DFT results

MoMgTeO6 (No. 18)
functional: r²SCAN+rVV10
magnetic moment: 0.00 μB per atom

Hg2SnCl4 (I4/m)
functional: r²SCAN+rVV10
magnetic moment: 0.00 μB per atom

RuLiAs (No. 129)
functional: DFT (PBE)
magnetic moment: 0.00 μB per atom

Pt2SrAs2 (No. 14)
functional: r2SCAN meta-GGA
magnetic moment: 0.00 μB per atom